Calculated properties

Task: estimate the PBEsol result for Ni7Pd9 (I4/mmm, #139) (remark: doubtful: a reported test of magnetic order or of stability may not show what is said of it).
Answer: net moment 0.5 μB per atom

Task: estimate the rev-vdW-DF2+U result for Pu3Si2 (P4/mbm, #127).
Answer: net moment 3.2 μB per atom

Q: What does HSE06 give for NiCr2TiO6 (R3, #146)?
A: The net moment is 0.4 μB per atom.

Q: What does PBEsol give for Eu2SiN2O2 (P-3m1)?
A: The net moment is 1.7 μB per atom.